{"formula": "LaGaSe₃", "sg": "Pnma", "xc": "DFT-r2SCAN", "formation energy [eV per atom]": -1.43}
{"formula": "BaLaScZrO₆", "sg": "R3", "xc": "DFT-HSE06", "calculated least direct gap [eV]": 5.69, "calculated band gap with spin-orbit coupling [eV]": 5.65, "density [g/cm³]": 5.99, "energy above competing phases [meV/atom]": 40}